rev-vdW-DF2 run on atomic Co adlayer on Si-terminated CoSi2(111), A = 1.12 nm² (remark: the surface itself rearranges; at best metastable in rev-vdW-DF2; lies above a mixture of thinner and denser layers in rev-vdW-DF2) finished: work function at a coverage of 13.5 per nm² = 4.69 eV, average Bader charge per adsorbate at a coverage of 13.5 nm⁻² = -0.33 e, work function at a coverage of 16.1 per nm² = 4.66 eV, average Bader charge per adsorbate at a coverage of 16.1 nm⁻² = -0.26 e, work function at a coverage of 21.5 per nm² = 4.93 eV, average Bader charge per adsorbate at a coverage of 21.5 nm⁻² = -0.15 e
RPA+rSE@PBEsol//r2SCAN+rVV10 run on CH4 adsorbed on α-quartz SiO2(0001) with 9.7 × 10¹⁴ geminal silanols per cm², non-dissociative adsorption, θ = 0.70 nm⁻² (remark: the same calculation in CCSD(T)-corrected RPA+rSE missed its lab check) finished: adsorption energy (negative if bound) = -0.13 eV
PBE0-D3(BJ)//ωB97X-D3(BJ) run on I⁻ formation from gaseous SiOI2 by electron-induced ion-pair dissociation, leaving SiOI⁺ (remark: not checked against measurements) finished: thermodynamic energy threshold E_thr at 0 K = 8.57 eV
r²SCAN run on monoclinic Ga2O3, migration of the sodium interstitial, path: the lowest for long-range travel along one line, charge +1 (remark: not checked against measurements) finished: migration energy E_m at ΔV/V_0 = -1.5% (hydrostatic) = 0.416 eV, migration energy E_m at ΔV/V_0 = +1.5% (hydrostatic) = 0.375 eV, migration energy at -2% biaxial strain in the (001) plane = 0.408 eV, migration energy at +2% biaxial strain in the (001) plane = 0.372 eV, E_m under [100] uniaxial stress at -1% strain = 0.427 eV, E_m under [100] uniaxial stress at +1% strain = 0.363 eV
transition-state theory with Eckart tunneling on ωB97M-V//ωB97X-D3(BJ) run on gas-phase reaction MoH2Cp2 + SiH3NHSiH3 → MoH(N(SiH3)2)Cp2 + H2, second reactant: a molecular model of an imide bridge; surface modeled: silicon nitride (remark: not checked against measurements) finished: log10(k_∞/cm³ molecule⁻¹ s⁻¹) at 100 °C = -47.1, log10(k_∞/cm³ molecule⁻¹ s⁻¹) at 200 °C = -40.3, log10(k_∞/cm³ molecule⁻¹ s⁻¹) at 300 °C = -35.8, log10(k_∞/cm³ molecule⁻¹ s⁻¹) at 400 °C = -32.6
r²SCAN run on amorphous InGaZnO4 of low density (4.75 g/cm³), Zn atom (neighbours O at 1.84, 1.85 and 1.93 Å; nearest metal In at 2.95 Å; 3.83 Å from the defect) at interstitial H (charge +1; as a hydroxyl; nearest metals In at 2.6 Å, In at 2.6 Å, Zn at 3.7 Å, Zn at 3.7 Å and Zn at 3.8 Å) (remark: such values missed their lab check; a learned potential made the glass) finished: QCC C_Q for Zn-67 = 55.7 MHz, quadrupolar asymmetry parameter η_Q = 0.34
r2SCAN+rVV10 on rev-vdW-DF2 geometries run on clean Co(0001), ordered monolayer of the alkyne C14H26 (R-C≡CH → RCC* + ½ H2, R = dodecyl), packing density 4.76 molecules/nm², 1 per supercell (remark: not checked against measurements) finished: grafting energy per molecule from the vapour onto the ungrafted surface (favourable when negative) = -2.90 eV, work function of the bare surface = 5.09 eV
r2SCAN+rVV10//rev-vdW-DF2 run on reaction Mo((CH3)3CN)2Cl2(g) + 4 (CH3)3CNH2(g) → Mo(s) + 6 HCN(g) + 18 CH3(g) + 2 HCl(g) (remark: this method missed its lab check, putting depositions too far uphill) finished: electronic reaction energy ΔE_r = 45.80 eV, free energy of reaction, ΔG_r, at 200 °C and a partial pressure of 1 bar for each gas = 26.04 eV, free energy of reaction, ΔG_r, at 300 °C and a partial pressure of 1 bar for each gas = 22.61 eV, free energy of reaction, ΔG_r, at 400 °C and a partial pressure of 1 bar for each gas = 19.20 eV